Within DFT (r2SCAN), Y4Te3SeS3 [C2] is found to have a mean atomic volume of 28.5 Å3/atom.
PtPd5 [P-6m2] was studied in DFT (r2SCAN), where its ab-plane electron-phonon resistivity at room temperature equals 17.89 uOhm cm, its ρph(300 K) along c equals 27.29 uOhm cm and its electron mean free path at room temperature equals 3.720 nm.
Within DFT (LDA), ordered YIn0.5Al0.5 [Amm2] (on the lattice of Y2InSn) (remark: doubtful) is found to have a mean Fermi velocity ⟨vF⟩ of 2.682 10⁵ m/s.
GaAl4SbAs4 [Imm2] (at 6 GPa) was studied in DFT (r2SCAN), where its lowest zone-center optical phonon frequency (negative if imaginary) equals 56.47 1/cm.
Within DFT (LDA), BeGePAs [I212121] is found to have a direction-averaged hole mass mh (harmonic mean) of 0.219 m_e.
BeZnTeSe [Pmc21] was studied in r²SCAN+D3(BJ)-ATM (remark: doubtful: it includes the strain energy of another functional's geometry), where its ΔH_mix relative to BeZnTe2 (Pmc21) and BeZnSe2 (Pmc21) equals 41.35 meV atom⁻¹.
Within DFT (PBEsol), Ta3Cr [P4/mmm] (-1% biaxial strain in the (100) plane) is found to have a lowest zone-center optical phonon frequency (negative if imaginary) of 95.48 1/cm.
ZrRuNiZn [Pmmm] was studied in PET-OMat-S (machine-learned potential), where its bulk modulus equals 163 GPa.